DFT results

CCSD(T) with measured sublimation enthalpies run on reaction Ru(cymene)(chd)(g) + 16 HCOOH(g) → Ru(s) + 32 CO(g) + 27 H2(g), chd: 1,3-cyclohexadiene, cymene: p-cymene finished: change in enthalpy on reaction, ΔH, at 298 K = 24.05 eV
CCSD(T) with measured sublimation enthalpies run on the reaction Mo(CH2CHCHCH2)3(g) + 24 N2O(g) → Mo(s) + 12 CO2(g) + 9 H2(g) + 24 N2(g) finished: change in enthalpy on reaction, ΔH, at 298 K = -73.83 eV
CCSD(T) with measured sublimation enthalpies run on reaction Rh(C2H4)2Cp(g) + 49/4 O2(g) → Rh(s) + 9 CO2(g) + 13/2 H2O(g) finished: change in enthalpy on reaction, ΔH, at 298 K = -55.68 eV